First-principles data

When the Sc interstitial in diamond cubic elemental silicon in Fd3̄m, cubic (charge +2, spin 1/2, about C3v symmetry, nucleus: Si with 4 Si at 2.35 Å, 5.97 Å from the atom with the most spin, mean of 3 alike) is calculated with PBEsol on HSE06 geometries (remark: the isotropic part lacks core polarization), the isotropic HFCC of ²⁹Si is -17.1 MHz and the A_dip(²⁹Si) (A∥ = A_iso + 2A_dip) is -0.69 MHz.
When As on Si's site next to P on Si's site in α-quartz SiO2 in P3221 (charge -1, spin 1/2, about C1 symmetry, nucleus: Si with 4 O at 1.59 to 1.63 Å, 3.11 Å from the atom with the most spin) is calculated with PBEsol on HSE06 geometries (remark: this charge is never the stable one; the isotropic part lacks core polarization), the isotropic HFCC of ²⁹Si is -16.1 MHz and the A_dip(²⁹Si) (A∥ = A_iso + 2A_dip) is -1.43 MHz.
When Sb replacing Si in beta-trisilicon tetranitride in P6₃/m, hexagonal (charge 0, spin 1/2, about Cs symmetry, nucleus: Si with 4 N at 1.70 to 1.73 Å, 3.23 Å from the atom with the most spin) is calculated with HSE06 (remark: this charge is never the stable one; the isotropic part lacks core polarization), the isotropic HFCC of ²⁹Si is -10.0 MHz and the A_dip(²⁹Si) (A∥ = A_iso + 2A_dip) is -1.11 MHz.
When a Si vacancy neighboring F replacing C in 4H-carborundum (4H polytype, charge -2, spin 1/2, on the hexagonal site of Si and the quasi-cubic site of C, about C1 symmetry, nucleus: Si with 4 C at 1.83 to 1.91 Å, 1.83 Å from the atom with the most spin) is calculated with HSE06 (remark: the isotropic part lacks core polarization), the isotropic HFCC of ²⁹Si is 31.5 MHz and the A_dip(²⁹Si) (A∥ = A_iso + 2A_dip) is 0.77 MHz.